Task: estimate the r²SCAN+rVV10 result for Zn6/MoS2 monolayer, freestanding, with 1 in 16 top S atoms vacant (energetically preferred flat adsorption geometry).
Answer: d_min(Zn-Zn) in the cluster 2.45 Å, shortest distance to a surface S atom 2.45 Å, Q_Bader of the cluster 1.46 e, net Hirshfeld spin moment of the cluster 0.0 μ_B and energy to detach the cluster from the support with its shape held frozen (positive if bound) 3.30 eV

Q: What does DFT-PBEsol give for a 3-atom Zn cluster on bare θ-TaN(0001), ending in Ta (lowest heaped or upright form) (remark: the heaped form may be barely stable, or a saddle)?
A: The d_min(Zn-Zn) in the cluster is 2.45 Å, the shortest distance to a surface Ta atom is 2.64 Å, the Q_Bader of the cluster is -0.41 e, the net Hirshfeld spin moment of the cluster is 0.0 μ_B and the energy to detach the cluster from the support with its shape held frozen (positive if bound) is 4.55 eV.

Q: What does DFT-PBEsol give for Zn_3 on β-Mo2N-structured tetragonal W2N(001), bare surface (energetically preferred flat adsorption geometry) (remark: the surface is metastable, as it has a lower form)?
A: The d_min(Zn-Zn) in the cluster is 2.78 Å, the shortest distance to a surface N atom is 2.11 Å, the Q_Bader of the cluster is -0.14 e, the net Hirshfeld spin moment of the cluster is 0.0 μ_B and the energy to detach the cluster from the support with its shape held frozen (positive if bound) is 5.44 eV.

Task: estimate the r²SCAN+rVV10 result for a 2-atom Zn cluster on CH3-terminated Si(111), with one CH3 per top-layer Si atom (lowest-energy non-flat-lying structure).
Answer: d_min(Zn-Zn) in the cluster 2.92 Å, shortest distance to a surface H atom 3.09 Å, Q_Bader of the cluster 0.02 e, net Hirshfeld spin moment of the cluster 0.0 μ_B and energy to detach the cluster from the support with its shape held frozen (positive if bound) 0.14 eV

Q: What does r²SCAN+rVV10 give for a 6-atom Zn cluster on bare TiN(100) (lowest heaped or upright form)?
A: The d_min(Zn-Zn) in the cluster is 2.43 Å, the shortest distance to a surface N atom is 2.10 Å, the Q_Bader of the cluster is -0.34 e, the net Hirshfeld spin moment of the cluster is 0.0 μ_B and the energy to detach the cluster from the support with its shape held frozen (positive if bound) is 4.26 eV.